Simulation summary

[r2SCAN meta-GGA] orthorhombic ScRu2B3 in Cmcm: Bader partial charge averaged over Sc sites = 1.63 e, Bader partial charge averaged over Ru sites = -0.23 e, Bader partial charge averaged over B sites = -0.39 e
[r2SCAN meta-GGA] rhombohedral Pd2AlSn4 in R-3m: abs. cross section per particle volume (small sphere in water, 400–700 nm) = 11 μm²/μm³, abs. cross section per particle volume (small sphere in water, 700–1350 nm) = 3.8 μm²/μm³